Q: What does LAK on r2SCAN geometries give for an O atom (bonded to 1 In, 1 Ga and 2 Zn; 3.91 Å from the defect) at an O vacancy (charge +2; the missing O was bonded to 3 Ga and 1 Zn; nearest metals Ga at 2.1 Å, Zn at 2.3 Å, Ga at 2.4 Å, Ga at 2.4 Å and Ga at 3.1 Å) in low-density non-crystalline InGaZnO4 (mass density 5.53 g/cm³) (remark: such values missed their lab check; a learned potential made the glass)?
A: The nuclear quadrupole coupling constant C_Q of ¹⁷O is -1.86 MHz.

Task: estimate the HSE06-D3(BJ)//r2SCAN+rVV10 result for the reaction [C5HF6O2]* + MoCl5 → Cl* + [C5HF6O2]MoCl4 at a full inhibitor layer of hexafluoroacetylacetone (enol) (bound by Hhfac + OH* → C5HO2F6* + H2O; 2.7 per nm²), less one molecule per cell, on amorphous Al2O3 with 7.2×10¹⁴ OH/cm² (simulation cell cross-section 1.11 nm²) (remark: not checked against measurements; one patch of a glass that a learned potential made; the separated products may be too high; the slab has a lower form).
Answer: ΔE_rxn (separated reactants → separated products) 0.41 eV

Q: What does r2SCAN+rVV10 give for a slab model of the antipolar orthorhombic Pbca Hf0.5Zr0.5O2 (210) surface (free-standing, 5 cation layers) (bare slab with cations ordered in alternating Hf and Zr planes, Miller indices for a 10.0 × 5.2 × 5.1 Å cell) (remark: not checked against measurements)?
A: The cation interlayer distance d_1,2, counted from the higher-vacuum-level face is 1.850 Å, the cation interlayer distance d_2,3, counted from the higher-vacuum-level face is 1.619 Å, the cation interlayer distance d_3,4, counted from the higher-vacuum-level face is 2.181 Å and the cation interlayer distance d_4,5, counted from the higher-vacuum-level face is 1.311 Å.

Task: estimate the r2SCAN+rVV10 result for the perovskite phase of BaSnO3 ((001) film at +3% biaxial strain, space group Fmmm) (remark: not checked against measurements; its symmetry isn't settled).
Answer: O contribution to the valence band maximum 0.99, Sn character of the CBM 0.69 and O character of the CBM 0.31

Task: estimate the rev-vdW-DF2 result for the reaction Ir(MeCp)(cod)* → Ir(cod)* + (MeCp)* on Ir(211) (cod: 1,5-cyclooctadiene).
Answer: length of the breaking Ir-C bond in the transition state 2.56 Å, magnitude of the TS imaginary frequency with the slab atoms held fixed 69 cm-1, net Bader charge of the adsorbate at the transition state -0.18 e and change in forward activation energy on including zero-point energy -0.05 eV

Task: estimate the optB88-vdW//r2SCAN+rVV10 result for an inhibitor layer of tris(dimethylamino)(methyl)silane (bound by SiMe(NMe2)3 → SiC5H15N2* + C2H6N*) on clean (110) facet of W (simulation cell cross-section 1.48 nm²) (remark: r2SCAN+rVV10 missed its lab check on layers' densities and losses).
Answer: saturation coverage, until sites run out or further molecules gain over 1.7 eV less than the first 1.3 molecules per nm²

Q: What does r2SCAN meta-GGA give for an O atom (bonded to 1 Ga and 2 Zn; 3.69 Å from the defect) at interstitial H (charge +1; as a hydroxyl; nearest metals Ga at 2.5 Å, Zn at 2.6 Å, Zn at 2.6 Å, Ga at 2.7 Å and In at 2.7 Å) in amorphous In-Ga-Zn-O (In:Ga:Zn = 1:1:2) (remark: not checked against measurements; a learned potential made the glass; without the cell's charged background, about 0.2 eV higher per unit of positive charge; with the core hole its sign may differ)?
A: The initial-state O 1s core-level binding energy shift relative to the O average in the defect-free film is -0.33 eV and the initial-state contribution to the O 1s binding energy shift, referenced to the same atom with no defect present is 0.26 eV.

Task: estimate the DFT (PBEsol) result for the Σ5 (310)[001] symmetric tilt grain boundary in diamond-cubic Si (remark: not checked against measurements).
Answer: grain-boundary energy, γGB 0.319 J/m²

Q: What does HSE06 (relaxed in HSE06) give for two H at a single O vacancy site in amorphous In Zn oxide with In and Zn in the atomic ratio 1:5 (remark: a learned potential made the glass; not checked against measurements; the RPA puts such levels lower in energy)?
A: The standard deviation of the ε(+2/0) transition level across defect sites is 0.15 eV and the site-to-site variation (standard deviation) of the +2/0 level, after any energetically favourable hop at each charge is 0.15 eV.

Task: estimate the HSE06 hybrid DFT result for v_Si in HfSiO4 (space group I4_1/amd, tetragonal) (charge -1, spin 1/2, about C1 symmetry, nucleus: Hf with 8 O at 2.08 to 2.26 Å, 3.08 Å from the atom with the most spin) (remark: the isotropic part lacks core polarization).
Answer: ¹⁷⁷Hf HFC principal value Aii (lowest in magnitude) -3.54 MHz, ¹⁷⁷Hf principal hyperfine coupling constant (middle by magnitude) -4.90 MHz and largest-magnitude principal value of the ¹⁷⁷Hf hyperfine tensor -5.37 MHz

Q: What does HSE06 on r2SCAN geometries give for ZnO:Se (P63mc, [Se] = 1.2×10²¹ cm⁻³, 2.78% of O sites) (neutral dopants arranged periodically, fixed undoped r2SCAN cell, without spin-orbit interaction) (remark: not checked against measurements; the valence band edge is ill-defined)?
A: The calculated average energy of the dopant-induced band in the gap above Ev is 0.31 eV, the calculated E_min − E_VBM for the impurity band in the gap is 0.18 eV, the calculated highest energy of the in-gap dopant band relative to the VB edge is 0.45 eV, the electron filling of the in-gap dopant band is 100 %, the proportion of the impurity-induced gap states residing on selenium is 31 % and the percentage of the dopant-induced band in the gap residing on the atoms next to selenium is 16 %.

Task: estimate the RPBE + a Boltzmann size-effect model result for L21 Pd2ScAl (no grain boundaries, completely diffuse surface scattering, orientation average) (remark: not checked against measurements; its bulk resistivity comes from a calculation that missed its lab check; the lattice has imaginary phonons at 295 K in one or more functionals).
Answer: resistivity of a 5 nm wide square wire at 295 K 42.6 μΩ·cm, resistivity of a 10 nm wide square wire at 295 K 31.6 μΩ·cm, resistivity of a 20 nm wide square wire at 295 K 26.3 μΩ·cm and resistivity of a 50 nm wide square wire at 295 K 23.3 μΩ·cm